DFT results

| Crystal | Symmetry | Case | Method | Remark | Ballistic conductance per width [G₀/nm] | Ballistic conductance per cross-sectional area [×10¹⁵ S/m²] | Ratio to the bulk's ballistic conductance per area | Ratio to the bulk's conductivity (at the same constant relaxation time) |
|---|---|---|---|---|---|---|---|---|
| Cu (copper) | Fm-3m | free-standing (110) nanofilm (thickness 5.06 nm), d = 40 ML, current parallel to [1-10], T = 300 K | RPBE on rescaled r2SCAN geometries | not checked against measurements | 74.1 | 1.11 | 0.989 | 0.936 |